| Crystal | Symmetry | Case | Theory | Remark | Result |
|---|---|---|---|---|---|
| AuNb | Cmme | - | HISS | - | calculated band gap 0.00 eV |
| Ag$_{2}$HgSe$_{2}$SnTe$_{2}$ | Fmm2 | - | DFT-HSE06 | - | volume 31.2 Å³/atom |
| AuNb$_{7}$ | P4/mmm | - | DFT-PBEsol | - | elastic constant C33 279.8 GPa; elastic constant C44 51.16 GPa; Poisson's ratio (Hill average) 0.386; longitudinal speed of sound in a polycrystal 5.000 km/s; transverse speed of sound in a polycrystal 2.156 km/s; elastic Debye temperature 279.7 K |
| Ga$_{2}$LaTi$_{2}$ | I4/mmm | - | DFT (LDA) | - | net magnetic moment 0.00 μB/atom |
| ordered Sn$_{0.25}$Si$_{0.125}$Ge$_{0.625}$ | Cm | +1% isotropic strain within the (001) plane | GFN1-xTB (tight binding) | - | energy relative to the unstrained cell 1.676 meV/atom; mean in-plane stress, positive in tension 1.027 GPa |
| ordered K$_{0.2}$Na$_{0.8}$I | R$\bar{3}$m | - | PET-MAD-S 1.6 (machine-learned potential) | without LO-TO splitting | highest zone-center phonon frequency 170 cm-1 |
| magnesium boronitride (Mg$_{3}$BN$_{3}$) | P4/mmm | +1.6% isotropic strain within the (001) plane | DFT-r2SCAN | - | energy relative to the unstrained cell 4.517 meV/atom; mean in-plane stress, positive in tension 4.356 GPa |
| AsInTeZn | R3m | - | DFT-PBEsol | doubtful: the gap is so narrow that the bands may be inverted | mean electron effective mass 0.03 m_e |